Computed values

crystal & space group & case & method & remark & result \\
\hline
Rb$_2$Sn$_2$SbBi & P3m1 & - & DFT-r2SCAN & - & theoretical E$_g$^dir 0.365 eV \\
CdZn$_3$SSe$_3$ & Cm & - & DFT-PBEsol & - & electron effective mass m* 0.10 m_0 \\
NbTi$_2$SSe$_5$ & P3m1 & (0001) plane strained biaxially by +3%, remaining dimensions unchanged & rev-vdW-DF2 & doubtful & near-Fermi-level density of states (DOS, window half-width ≈ 0.2 eV) 0.479 states/eV per atom \\
Mg$_4$Mn$_3$S$_6$Se & R3m & lattice fixed to that of Mg$_4$Hg$_3$S$_6$Se & DFT-PBEsol & - & total magnetic moment per atom 1.07 μB per atom \\
PbHg$_3$S$_4$ & P$\bar{4}$3m & - & DFT (LDA) & - & electron effective mass m* 0.44 m_0 \\
Hf$_4$ZrTi$_3$O$_4$ & Cm & +1.6% (010) biaxial strain & DFT-PBEsol & - & theoretical electronic band gap 0.00 eV \\
MgZnS$_2$ & Pmc2$_1$ & uniaxial strain ∥ [010]: -3.6%, transverse dimensions constant & TASK & - & electron effective mass m* 0.30 m_0 \\
D022 VAl3 & I4/mmm & +1% biaxial strain in the (110) plane & DFT-PBEsol & - & volume per atom 14.7 A^3/atom \\
Sc$_2$GeO$_5$ & C2/c & -1% uniaxial deformation along [010] & DFT-r2SCAN & - & frequency of the lowest Γ-point optical mode (negative values denote imaginary frequencies) 98.10 cm^-1; orientationally averaged electronic relative permittivity ε$_r$,∞ 3.672; mean long-wavelength refractive index 1.916 \\
HfCoGa2 & Cmcm & - & DFT-r2SCAN & - & maximum first-shell bond length around cobalt 2.867 Å \\
rutile VO$_2$ & - & -1.2% uniaxial deformation along [110] & OFR2 & - & total magnetic moment per atom 0.33 μB per atom \\
Pb3Hg3S2Se4 & P-3m1 & - & PET-OMat-S (machine-learned potential) & - & volume per atom 26.3 A^3/atom \\
Rb$_4$Te$_3$Se & Pm & (001) plane strained biaxially by +3%, remaining dimensions unchanged & GLLB-SC & - & hole effective mass m$_h$* harmonically averaged over directions 0.922 m_0 \\
BaNiPdP4 & I-4m2 & -1.5% uniaxial strain along [100], other dimensions held & r2SCAN+rVV10 & - & near-Fermi-level density of states (DOS, window half-width ≈ 0.2 eV) 0.334 states/eV per atom; energy difference ΔE with respect to the unstrained lattice 1.253 meV atom⁻¹; σ$_{uniaxial}$ (tensile > 0) -1.600 GPa \\
Bi$_3$SbV$_4$O$_{16}$ & P2 & - & PET-OMat-S (machine-learned potential) & - & volume per atom 13.8 A^3/atom \\
CsUO$_3$Br & P2$_1$/m & +3% uniaxial deformation along [010] & PET-MAD-S 1.6 (machine-learned potential) & - & volume per atom 24.6 A^3/atom \\